{"formula": "monoclinic Pd8GaTe2", "sg": "C2/m", "xc": "DFT (r2SCAN)", "average partial charge on palladium by Bader partitioning [e]": -0.17, "average partial charge on gallium by Bader partitioning [e]": 0.69, "average partial charge on tellurium by Bader partitioning [e]": 0.33}
{"formula": "monoclinic Zr4PdPt3", "sg": "Pm", "xc": "DFT (r2SCAN)", "average partial charge on zirconium by Bader partitioning [e]": 1.74, "average partial charge on palladium by Bader partitioning [e]": -1.40, "average partial charge on platinum by Bader partitioning [e]": -1.85}
{"formula": "Mn5Si3-type Zr5Si3", "xc": "DFT (r2SCAN)", "average partial charge on zirconium by Bader partitioning [e]": 1.17, "average partial charge on silicon by Bader partitioning [e]": -1.95}
{"formula": "rhombohedral Sc3Ni8Ir", "sg": "R3m", "xc": "DFT (r2SCAN)", "average partial charge on scandium by Bader partitioning [e]": 1.56, "average partial charge on nickel by Bader partitioning [e]": -0.46, "average partial charge on iridium by Bader partitioning [e]": -0.99}
{"formula": "KBiGeS3", "sg": "P21/m", "xc": "r²SCAN+rVV10", "average partial charge on potassium by Bader partitioning [e]": 0.83, "average partial charge on bismuth by Bader partitioning [e]": 1.38, "average partial charge on germanium by Bader partitioning [e]": 0.73, "average partial charge on sulfur by Bader partitioning [e]": -0.98}
{"formula": "monoclinic C6H6Cl2N2Pt", "sg": "P2_1/c", "xc": "r²SCAN+rVV10", "average partial charge on platinum by Bader partitioning [e]": 0.76, "average partial charge on carbon by Bader partitioning [e]": 0.28, "average partial charge on nitrogen by Bader partitioning [e]": -1.22, "average partial charge on hydrogen by Bader partitioning [e]": 0.18, "average partial charge on chlorine by Bader partitioning [e]": -0.55}
{"formula": "monoclinic SrMoO3(HAsO4)·H2O", "sg": "C2/c", "xc": "DFT (r2SCAN)", "average partial charge on strontium by Bader partitioning [e]": 1.72, "average partial charge on molybdenum by Bader partitioning [e]": 2.78, "average partial charge on hydrogen by Bader partitioning [e]": 0.62, "average partial charge on arsenic by Bader partitioning [e]": 2.81, "average partial charge on oxygen by Bader partitioning [e]": -1.15}
{"formula": "orthorhombic InPuO4", "sg": "Cmmm", "xc": "r²SCAN+U", "average partial charge on indium by Bader partitioning [e]": 2.03, "average partial charge on plutonium by Bader partitioning [e]": 2.65, "average partial charge on oxygen by Bader partitioning [e]": -1.17}
{"formula": "orthorhombic CrCo2Pd6", "sg": "Fmmm", "xc": "DFT (r2SCAN)", "average partial charge on chromium by Bader partitioning [e]": 1.01, "average partial charge on cobalt by Bader partitioning [e]": 0.44, "average partial charge on palladium by Bader partitioning [e]": -0.32}
{"formula": "orthorhombic ScZn2Sn2", "sg": "Cmcm", "xc": "DFT (r2SCAN)", "average partial charge on scandium by Bader partitioning [e]": 1.43, "average partial charge on zinc by Bader partitioning [e]": -0.12, "average partial charge on tin by Bader partitioning [e]": -0.60}
{"formula": "Y6AuSe3S2", "sg": "C2/m", "xc": "DFT (r2SCAN)", "average partial charge on yttrium by Bader partitioning [e]": 1.76, "average partial charge on gold by Bader partitioning [e]": -2.47, "average partial charge on selenium by Bader partitioning [e]": -1.57, "average partial charge on sulfur by Bader partitioning [e]": -1.67}
{"formula": "KSrZnF6", "sg": "Imma", "xc": "DFT (r2SCAN)", "average partial charge on potassium by Bader partitioning [e]": 0.92, "average partial charge on strontium by Bader partitioning [e]": 1.73, "average partial charge on zinc by Bader partitioning [e]": 1.72, "average partial charge on fluorine by Bader partitioning [e]": -0.73}
{"formula": "tetragonal YNbCo4B4", "sg": "P4/mmm", "xc": "DFT (r2SCAN)", "average partial charge on yttrium by Bader partitioning [e]": 1.75, "average partial charge on niobium by Bader partitioning [e]": 1.59, "average partial charge on cobalt by Bader partitioning [e]": -0.22, "average partial charge on boron by Bader partitioning [e]": -0.62}
{"formula": "hexagonal CeIr3B2", "sg": "P6/mmm", "xc": "DFT (r2SCAN)", "average partial charge on cerium by Bader partitioning [e]": 1.48, "average partial charge on iridium by Bader partitioning [e]": -0.52, "average partial charge on boron by Bader partitioning [e]": 0.04}
{"formula": "monoclinic LiPtCl4", "sg": "C2/c", "xc": "r²SCAN+rVV10", "average partial charge on lithium by Bader partitioning [e]": 0.91, "average partial charge on platinum by Bader partitioning [e]": 0.91, "average partial charge on chlorine by Bader partitioning [e]": -0.46}
{"formula": "tetragonal Ba2NiPt4Ge3", "sg": "P-4m2", "xc": "DFT (r2SCAN)", "average partial charge on barium by Bader partitioning [e]": 1.30, "average partial charge on nickel by Bader partitioning [e]": 0.19, "average partial charge on platinum by Bader partitioning [e]": -0.93, "average partial charge on germanium by Bader partitioning [e]": 0.31}